{"formula": "m-hafnia", "case": "(V_O–Nb_Hf) defect complex, 3-fold Hf-coordinated O site, mean distance 2.08 Å, total magnetic moment 1 μB for q = +2 and 0 μB for q = +1", "xc": "r2SCAN meta-GGA", "remark": "such values missed their lab check", "relaxation energy (charge +2, from the geometry of charge +1) [eV]": 0.94, "Huang Rhys factor (charge +2, from the geometry of charge +1)": 31, "effective phonon energy (charge +2, along the +2/+1 configuration coordinate) [meV]": 23, "relaxation energy (charge +1, from the geometry of charge +2) [eV]": 0.90, "Huang Rhys factor (charge +1, from the geometry of charge +2)": 30, "effective phonon energy (charge +1, along the +2/+1 configuration coordinate) [meV]": 23}
{"formula": "(101)-oriented α-cristobalite SiO₂ with a single-silanol surface concentration of 4.9 × 10¹⁴ cm⁻²", "case": "C atom (in C6H19N3OTa; bonded to 3 H and N; one of 6 alike) of the adsorbed product of the step O-Ta(NMe2)4* + H2O → O-Ta(NMe2)3(OH)* + HNMe2 (earlier: Ta(NMe2)5 binds at O-H and loses NMe2 as HNMe2), surface concentration Γ = 0.61 nm⁻²", "xc": "r²SCAN ΔSCF on r²SCAN+rVV10 geometries", "remark": "its lab check passed, but had no case like this; the product may have lower forms", "core-level C 1s binding energy (from the vacuum level of the adsorbate-free surface, calibrated to one measured line) [eV]": 291.26}
{"formula": "reaction Ru(hfac)2(CO)2* → Ru(CF3C(O)CC(CF3)O)(hfac)(CO)2* + H* on Ru(0001)", "case": "hfac: hexafluoroacetylacetonate", "xc": "harmonic transition-state theory on rev-vdW-DF2", "remark": "this method missed its lab check on barriers", "log10 of the forward rate constant in s⁻¹ (200 °C)": 2.4, "log10 of the forward rate constant in s⁻¹ (300 °C)": 4.3, "log10 of the forward rate constant in s⁻¹ (400 °C)": 5.7, "log10 of the backward rate constant in s⁻¹ (300 °C, per site at unit coverages)": -7.2, "log10 of the reaction probability per collision from the gas (300 °C)": 0.0}
{"formula": "amorphous In-Ga-Zn-O (In:Ga:Zn = 1:3:2)", "case": "O atom (neighbours Ga at 1.82 Å (which has 4 O), Zn at 1.89 Å (4 O), In at 2.10 Å (5 O); 2.66 Å from the defect) at interstitial H (charge -1; as H on metal; nearest metals Zn at 1.8 Å, In at 1.9 Å, Ga at 2.7 Å, In at 3.2 Å and Ga at 3.2 Å)", "xc": "LAK on r²SCAN geometries", "remark": "such values missed their lab check; a learned potential made the glass; usually not the lowest form at this charge", "quadrupole coupling C_Q of ¹⁷O [MHz]": 4.89, "field-gradient asymmetry η": 0.59}
{"formula": "single Br_Al defect in the first atomic layer of IrAl(110) (Al/Ir termination)", "case": "bromine relaxes away from the ideal site", "xc": "rev-vdW-DF2", "height of Br above the clean surface's top atoms [Å]": 1.34, "displacement of Br from the lattice site [Å]": 1.67, "distance from Br to the nearest Al [Å]": 2.57, "distance from Br to the nearest Ir [Å]": 2.71, "Bader charge of Br [e]": -0.42, "largest displacement of a host atom [Å]": 0.18}
{"formula": "reaction ScCp2Cl* + H* → ScCp2* + HCl* on Al/Sc-terminated Al3Sc(111)", "xc": "harmonic transition-state theory on rev-vdW-DF2", "remark": "this method missed its lab check on barriers; probably too high; no saddle, and the path may rise further", "log10 of the forward rate constant in s⁻¹ (200 °C, per site at unit coverages)": -7.0, "log10 of the forward rate constant in s⁻¹ (300 °C, per site at unit coverages)": -3.2, "log10 of the forward rate constant in s⁻¹ (400 °C, per site at unit coverages)": -0.5, "log10 of the backward rate constant in s⁻¹ (300 °C, per site at unit coverages)": 10.9}
{"formula": "clean Si₀.₇₅Ge₀.₂₅(001)-(2×1) surface, pseudomorphically strained to Si (−1.0% strain)", "case": "reaction SiH2Cl2(g) → SiHCl2* + H* (dissociative adsorption; SiHCl2 goes to the Ge atom and H to the Si atom) at the two atoms of one dimer (bare Si and bare Ge), in-plane supercell area 2.36 nm²", "xc": "rev-vdW-DF2//r²SCAN+rVV10", "remark": "r2SCAN+rVV10 missed its lab check on barriers; one random arrangement of the alloy", "activation barrier (from the adsorbed state) [eV]": 0.51, "transition-state energy (relative to the separated reactants) [eV]": 0.05, "reverse barrier [eV]": 1.88, "overall barrier (largest rise from any state to a later one) [eV]": 0.51}
{"formula": "clean Mo(110) surface", "case": "reaction [C5H13O2Si]* + Mo(PhEt)2 → [C5H13O2Si]Mo(PhEt)* + PhEt (Mo(PhEt)2 = bis(ethylbenzene)molybdenum) at a full inhibitor layer of trimethoxy(propyl)silane (bound by Si(nPr)(OMe)3 → SiC5H13O2* + CH2O* + ½ H2; 2.0 per nm²), supercell area 1.54 nm², p_gas = 10 Pa", "xc": "transition-state theory on r²SCAN+rVV10", "remark": "not checked against measurements; from a constrained structure, not a true saddle; with estimated vibrations", "log10 of the prefactor of the reaction from the adsorbed state in s⁻¹ (250 °C)": 12.5, "log10 of the rate constant of the reaction from the adsorbed state in s⁻¹ (250 °C)": -2.5}